Computed values

Formula, Symmetry, Case, Method, Result
Ga3Zn3Mo, R-3m, -, PET-MAD-S 1.6 (machine-learned potential), wavenumber of the lowest-lying optical phonon at the Brillouin zone centre (negative if imaginary) 70.98 1/cm
Al2PtNb, P4/mmm, "ε_[001] = -0.75%, uniaxial", r2SCAN, wavenumber of the lowest-lying optical phonon at the Brillouin zone centre (negative if imaginary) 100.5 1/cm
CoCrO3, R-3, -, MACE-MPA-0 (machine-learned potential), wavenumber of the lowest-lying optical phonon at the Brillouin zone centre (negative if imaginary) 183.3 1/cm
AlPt2V, Fm-3m, -, PBEsol, wavenumber of the lowest-lying optical phonon at the Brillouin zone centre (negative if imaginary) 44.82 1/cm; index of refraction n for 589 nm light 2.181; 193 nm extinction coefficient 2.138